Computed values

- Al15 N16 Y1 (space group Pmm2): r²SCAN ρ_calc 3.43 g/cc, atomization energy per atom 5.76 eV/atom
- Cu1 Li1 Ni1 Sb2 Zn1 (space group R3m): r2SCAN+rVV10 ρ_calc 7.02 g/cc, decomposition energy ΔE_d (compound minus competing phases) 35 meV per atom, atomization energy per atom 3.27 eV/atom, total density of states (TDOS) at E_F 0.37 per eV per atom
- Ir1 Li1 O6 Sr2 (space group Cmc2₁): r²SCAN ρ_calc 6.40 g/cc, decomposition energy ΔE_d (compound minus competing phases) 29 meV per atom, atomization energy per atom 4.92 eV/atom
- 3R-LaCuO₂: optB86b-vdW ρ_calc 5.40 g/cc, decomposition energy ΔE_d (compound minus competing phases) 30 meV per atom
- Hf3 N8 Sc4 Ta1 (space group R3̄m): r²SCAN ρ_calc 9.26 g/cc, decomposition energy ΔE_d (compound minus competing phases) 43 meV per atom, atomization energy per atom 7.10 eV/atom, total density of states (TDOS) at E_F 0.25 per eV per atom
- TiP₂O₇ (titanium pyrophosphate) (space group P2₁/c): r²SCAN ρ_calc 2.85 g/cc, decomposition energy ΔE_d (compound minus competing phases) -80 meV per atom, atomization energy per atom 5.83 eV/atom [experimental value: TiP2O7 (cubic, Pa-3): density 3.106 g/cm³ (x-ray data)]
- NiSnO3 (space group R3c): r2SCAN+U ρ_calc 6.79 g/cc, decomposition energy ΔE_d (compound minus competing phases) 22 meV per atom
- Cs5In(CN2)3 (space group P1): r²SCAN ρ_calc 3.92 g/cc, decomposition energy ΔE_d (compound minus competing phases) 17 meV per atom, atomization energy per atom 4.29 eV/atom